DFT results

Q: What does DFT (r2SCAN) give for Pt3Ga2GeSi3(010) surface [#44]?
A: The surface energy is 1.1 J/m2.